clean (001) face of HfO2 in the monoclinic phase, F atom (bonded to N; one of 2 alike) of intact adsorbed NF3, coverage = 0.95/nm2 / PBEsol ΔSCF on r2SCAN+rVV10 geometries (remark: its lab check passed, but had no case like this; the surface is metastable, as it has a lower form; at best metastable, as a reacted form is lower; less sure, as electrons probably drifted into a level that the hole pulls down) / core-level F 1s binding energy (from the vacuum level of the adsorbate-free surface, calibrated to one measured line) 694.34 eV
AlN(0001) slab with three F adatoms per four first-layer Al atoms, F atom (bonded to 2 Al of the surface) of reacted CF2 (split into C (on Al and N) and 2 × F (on Al)), coverage = 1.00/nm2 / HSE06 ΔSCF on r2SCAN+rVV10 geometries (remark: its lab check passed, but had no case like this; the slab has an unscreened polarization field; the slab's own field lowers the top's lines by roughly 0.55 eV against the substrate's; other products may be lower) / core-level F 1s binding energy (from the vacuum level of the adsorbate-free surface, calibrated to one measured line) 693.91 eV